Calculated properties

According to HSE06, Re on the Si site in 4H-silicon carbide (No. 186) (polytype: 4H, defect charge: 0, total spin: 1/2, Si site: hexagonal, approx. defect point group: Cs) (remark: a mean over unlike nuclei or directions) has a N↑ − N↓ summed over all C atoms of 0.12 electrons, a N↑ − N↓ summed over all Re atoms of 0.74 electrons and a N↑ − N↓ summed over all Si atoms of 0.14 electrons.